According to DFT-LDA, Ge_{Ga} (12-fold site) in hexagonal Ga₆Cu₄Y in P6̄m2 (1/18 substitution) (remark: doubtful: it includes the strain energy of another functional's geometry) has a substitution energy of 0.50 eV.

At the SG4 level, tetragonal AgAuMg₂Ba in I4mm shows a density of states within about 0.4 eV of the Fermi level of 0.523 states/eV per atom.

At the r²SCAN level, Ta_{Nb} in tetragonal NbCs₂Br₂I₄ in I4/mmm (1/4 substitution) shows a substitution energy of 0.16 eV.

According to HSE06+D3(BJ), neutral v_{Ti} in monoclinic ordered Zr₀.₅Ti₀.₅Te₂ in P2/m (48-atom supercell, elemental reference states) (remark: doubtful: it includes the strain energy of another functional's geometry) has a defect formation energy of 4.53 eV.

At the DFT-LDA level, neutral v_{As} (site 2 of 7) in triclinic Ga₃In₄As₇ in P1 (28-atom supercell, elemental reference states) (remark: doubtful: it includes the strain energy of another functional's geometry) shows a defect formation energy of 2.88 eV.

According to r2SCAN+SOC, orthorhombic GaBa₂AsP(100) surface in Pmmn (8.6 Å thick film) has an electron affinity of 2.69 eV.

According to vdW-DF2, hexagonal CuMgP(112̄0) surface in P6₃mc (3.9 Å thick film) (remark: doubtful: it includes the strain energy of another functional's geometry) has a surface energy of 0.70 J/m2.

At the HSE level, Heusler alloy Ru₂TiGe(110) surface (6.4 Å thick film) (remark: doubtful: it includes the strain energy of another functional's geometry) shows a surface energy of 2.71 J/m2.

At the HSE level, orthorhombic PtNaCsAs₂(100) surface in Cmcm (13.6 Å thick film) shows a calculated smallest direct gap of 1.206 eV.

At the HSE level, orthorhombic CrW₃B₄(010) surface in Imm2 (7.7 Å thick film) shows a density of states within about 0.2 eV of the Fermi level of 0.265 states/eV per atom, a spin polarisation near the Fermi level of 1.44 % and a largest spin moment on one atom of 2.951 μB.

According to GGA-PBEsol, FeCoPtNi in I-4m2 has an energy of formation of -0.10 eV/atom.

At the HISS level, Heusler SnPd₂Hf(110) surface in Fm3̄m (6.9 Å thick film) (remark: doubtful: it includes the strain energy of another functional's geometry) shows a surface energy of 1.55 J/m2.

At the WC level, cubic RhZrAs(110) surface in F4̄3m (4.3 Å thick film) shows a calculated smallest direct gap of 0.670 eV.

According to GGA-PBEsol, Ta3AlC2 in P63/mmc has a density of states within about 0.4 eV of the Fermi level of 0.197 states/eV per atom.

According to r²SCAN, O_{N} in rhombohedral InTi₂N in R3m (1/7 substitution) has a lattice constant a of 3.052 Å, a lattice constant c of 21.25 Å, a mean distance from the doped site to its 6 nearest neighbours of 2.124 Å and a change in volume per atom of -0.176 %.

According to GGA-PBEsol, hexagonal RhScAs(101̄0) surface in P6̄2m (22.7 Å thick film) has a density of states within about 0.2 eV of the Fermi level of 0.704 states/eV per atom.

At the PBEsol+SOC level, triclinic RuZr₆S in P1̄ (remark: doubtful: it includes the strain energy of another functional's geometry) shows an energy of formation of -0.48 eV/atom.

According to EAM (force field), the (010) surface of TiTaMo3 in Fmm2 (9.1 Å film) has a surface energy of 1.99 J/m2.

According to MGGAC, Cl_{O} (next to 4 Ga) in cubic Ga₅CuO₈ in F4̄3m (1/16 substitution) has a density of states within about 0.4 eV of the Fermi level of 0.109 states/eV per atom, a net spin moment of the cell of 0.045 μB and a largest spin moment on one atom of 0.010 μB.

At the r²SCAN level, monoclinic ordered CdSe₀.₂₅Te₀.₅S₀.₂₅ in Pm shows a density of 5.453 g/cm³, a mean distance to the nearest neighbour of 2.651 Å, a lattice constant a of 7.692 Å, a lattice constant b of 4.446 Å, a lattice constant c of 7.699 Å and a β of the conventional cell of 109.4 °.

According to DFT-LDA, Ag_{Hg} in cubic ordered Mg₀.₂₅Hg₀.₇₅Te in P4̄3m (1/12 substitution) (remark: doubtful: it includes the strain energy of another functional's geometry) has a substitution energy of 0.61 eV.

According to GGA-PBEsol, rhombohedral IrFeV₃Ta₃ in R3 has a density of states within about 0.4 eV of the Fermi level of 0.776 states/eV per atom, a shear modulus (Hill average) of 115.6 GPa, a Young's modulus (Hill average) of 299.3 GPa, a highest zone-centre vibration of the computed cell of 355.1 cm⁻¹, an energy of mixing from V6FeIr and Ta6FeIr in the Pm-3 structure of 27.45 meV/atom and a Poisson's ratio (Hill average) of 0.295.

At the DFT-LDA level, SrScPd2Al in I-4m2 (remark: doubtful: it includes the strain energy of another functional's geometry) shows an energy of formation of -0.71 eV/atom.

According to r²SCAN, a sheet of ThOHCl in R-3m (2 layers) has an ionization energy of 8.12 eV.